Calculated properties

## PbFCl-type SrFI
GGA-PBE results
static dielectric constant: 7

## Li4NbZn3O8 (R-3m)
r²SCAN results
remark: doubtful: it includes the strain energy of another functional's geometry
E_form: -2.0 eV/atom

## rhombohedral Na2TaNO6 (R32)
PET-MAD-S 1.6 (machine-learned potential) results
remark: without LO-TO splitting
top zone-centre optical mode: 1320 cm^-1

## trigonal Au-Pd-Sn compound Au3PdSn4 (P-3m1)
MACE-MPA-0 (machine-learned potential) results
minimum optical phonon frequency ω_min at the Γ point (imaginary modes negative): 37.88 cm^-1